| Crystal | Space group | Case | Method | Remark | Result |
|---|---|---|---|---|---|
| Hf-Ta-Ga compound HfTaGa | No. 46 | - | N12 | - | average DOS within approximately ±0.4 eV of the Fermi level 0.510 states/eV per atom |
| tantalum copper germanide TaCuGe2 | No. 129 | neutral tantalum vacancy, pure-element reservoirs, 32-atom supercell | r²SCAN+SOC | doubtful: it includes the strain energy of another functional's geometry | defect formation enthalpy ΔHf 1.68 eV |
| barium scandium copper selenide BaScCuSe3 | No. 11 | (010) surface, film 8.0 angstroms in thickness | DFT-HSE06 | - | surface energy γ 0.52 J/m2 |
| BeZn3SeTe3 | No. 8 | - | DFT-PBEsol | - | conduction-band effective mass 0.15 mₑ |
| cesium thallium antimonide Cs2TlSb | No. 11 | - | rSCAN | - | calculated minimum direct band gap 0.596 eV |
| cobalt silicide Co2Si3 | No. 164 | (0001) surface, film 18.5 angstroms in thickness | PBEsol+SOC | doubtful: it includes the strain energy of another functional's geometry | surface energy γ 1.73 J/m2 |
| MnP-type ZrTe | Pnma | (110) surface, 5.0 Å film | DFT-PBEsol | - | average DOS within approximately ±0.2 eV of the Fermi level 1.104 states/eV per atom |
| lanthanum yttrium oxide LaYO3 | No. 148 | - | DFT-HSE06 | - | C44 51.10 GPa; Hill-averaged Poisson ratio 0.321; polycrystalline longitudinal sound velocity 5.855 km/s; isotropic aggregate VS 3.004 km/s; Debye temperature from elastic constants 397.8 K |
| titanium niobium molybdenum carbide Ti4NbMo3C4 | No. 160 | neutral niobium on the molybdenum site, 24 atoms/cell | DFT-PBEsol | - | average DOS within approximately ±0.4 eV of the Fermi level 0.787 states/eV per atom |
| PtSi2 | Pnnm | (110) surface, 12.3 Å film | r²SCAN+SOC | - | surface energy γ 1.41 J/m2 |
| Li-Ba-Bi compound LiBaBi | No. 129 | neutral barium vacancy, pure-element reservoirs, 24-atom supercell | vdW-DF | doubtful: it includes the strain energy of another functional's geometry | defect formation enthalpy ΔHf 3.05 eV |
| PdAuCuSn2 | - | (11-20) film, about 9 Å thick (on the ordered crystal's own axes), with Sb for the outermost Sn | DFT-PBEsol | - | WF 4.57 eV |
| Ru7Ir3 | P-6m2 | - | DFT-PBEsol | - | C33 714.7 GPa; C44 158.7 GPa; Hill-averaged Poisson ratio 0.268 |
| niobium vanadium molybdenum silicide Nb3V3Mo6Si4 | No. 1 | - | DFT-r2SCAN | - | average DOS within approximately ±0.4 eV of the Fermi level 0.451 states/eV per atom; mixing energy relative to V3Mo3Si2 and Nb3Mo3Si2 in the R32 structure 24.63 meV/atom |
| ordered AlP0.125As0.625Sb0.25 | No. 6 | neutral antimony on the arsenic site (site 4 of 5), pure-element reservoirs, 48-atom supercell | PET-OMat-S (machine-learned potential) | - | defect formation enthalpy ΔHf 0.76 eV |
| Y-Au-Zn compound Y3Au2Zn3 | - | (010) film, approximately 10 Å thick, indexed in the ordered unit cell, with Gd on the outermost Y sites | DFT-HSE06 | - | average DOS within approximately ±0.2 eV of the Fermi level 0.542 states/eV per atom; spin polarisation near the Fermi level 7.23 %; largest on-site spin moment 7.311 μ_B |
| Ta-W-Cu compound Ta5W4Cu | No. 123 | (110) surface, film 9.1 angstroms in thickness | DFT-PBEsol | - | average DOS within approximately ±0.2 eV of the Fermi level 0.879 states/eV per atom |
| ordered Hf0.25Zr0.5Ti0.25N | No. 156 | - | DFT-PBEsol | - | C33 567.5 GPa; C44 113.2 GPa; Hill-averaged Poisson ratio 0.259; polycrystalline longitudinal sound velocity 7.409 km/s; isotropic aggregate VS 4.227 km/s; Debye temperature from elastic constants 627.0 K |
| titanite-type CaGe2O5 | No. 15 | rhenium substituting for calcium, 25% Re-doped | DFT-r2SCAN | - | calculated largest gap near EF 1.780 eV; calculated energy separation between the highest filled and lowest empty states 0.000 eV |
| Sn2Si7C | No. 160 | (11-20) surface, film 7.7 angstroms in thickness | DFT-r2SCAN | - | WF 4.61 eV |
| MgHg2SSe2 | Cmc21 | (010) surface, 10.9 Å film | DFT-PBEsol | - | CBM depth below vacuum 4.66 eV |
| ZnTe | R-3m | sheet, 3 layers | mTASK | - | conduction-band effective mass 0.12 mₑ |
| PdPtF8 | Imm2 | - | HSEsol | - | conduction-band effective mass 2.66 mₑ |
| Rb2PBr5 | - | (100) film, approximately 12 Å thick, indexed in the ordered unit cell, with I on the outermost Br sites | DFT-r2SCAN | - | VBM depth below vacuum 5.86 eV |